compound; system; theory; remark; energetically favoured charge state with EF at the top of the Al₀.₂₅Ga₀.₇₅N valence band [e]; q(EF = E_CBM), Al₀.₂₅Ga₀.₇₅N [e]
interstitial H near the SiO₂/Al₀.₂₅Ga₀.₇₅N interfaces on both polar faces; 3.6 Å into amorphous SiO₂ from interface 2, N face (0001̄) of Al₀.₂₅Ga₀.₇₅N against SiO₂, bonded to 1 O at charge +1 and to 1 Ga at charge -1; HSE; "one site in one model; shallow levels aren't counted; includes a wider rearrangement of the stack"; 1; -1
a Si dangling bond (backed by three N) with P in place of the Si near the interface of Si3N4 on the polar faces of Al0.25Ga0.75N; 1.0 Å into the amorphous Si3N4 from interface 2, the N face, (000-1), of Al0.25Ga0.75N against Si3N4; r²SCAN; "one site in one model; shallow levels aren't counted; the defect moves or rebonds away from this site"; 2; 0.00
N vacancy with added F near the Al₂O₃/Al₀.₂₅Ga₀.₇₅N(0001) interface; 1.5 Å inside Al₀.₂₅Ga₀.₇₅N from interface 1, Al₂O₃/Al₀.₂₅Ga₀.₇₅N on the (0001) Ga face; r²SCAN; "one site in one model; shallow levels aren't counted"; 2; 0.00